First-principles data

| Formula | Symmetry | Theory | Largest local moment [Bohr magnetons] | Saturation magnetisation μ_0M_s [T] | min(E_non-FM) − E_FM [meV per magnetic atom] |
|---|---|---|---|---|---|
| V2SF2 | R3m | r2SCAN | 2.18 | 0.00 | -152 |